When Nb2ZrBa3O9 (P-3m1, trigonal) is calculated with DFT (PBEsol), the volume is 13.9 Å^3/atom.
We ran PBE+D3(BJ) on B6N5As (Cm) and found that its density of states N(E) averaged over approximately E_F ± 0.4 eV is 0.116 states/eV per atom.
When WTaAg2 (Imm2) (at 6 GPa) is calculated with DFT (PBE), the density of states N(E) averaged over approximately E_F ± 0.2 eV is 0.932 states/eV per atom and the mean Fermi velocity ⟨v_F⟩ is 2.828 10⁵ m/s.
When ordered GaP0.25As0.75 (Amm2, orthorhombic) (+1.5% biaxial strain in the (001) plane) is calculated with GFN1-xTB (tight binding), the volume is 24.0 Å^3/atom.
When WMoSe2Te2 (P-6m2) (+2% uniaxial strain along [11-20]) is calculated with HSE06@PBE, the calculated VBM–CBM gap is 1.18 eV.
We ran rVV10 on MoSSe (P3m1, trigonal) and found that its D_calc is 5.816 g/cm³, its mean NN distance is 2.495 angstrom, its lattice parameter a is 3.295 angstrom, its c-axis length is 6.286 angstrom and its average distance from the Mo site to its 6 nearest neighbors is 2.521 angstrom.
We ran RPBE on AgNa3S2 (Ibam, orthorhombic) (+0.5% biaxial strain in the (001) plane) and found that its strain energy per atom is 0.183 meV per atom and its average in-plane normal stress (+ tensile, − compressive) is 0.231 GPa.
We ran MACE-MPA-0 (machine-learned potential) on magnesium silicon arsenide (P3m1, trigonal) (remark: without LO-TO splitting) and found that its highest optical phonon frequency at Γ is 416 1/cm.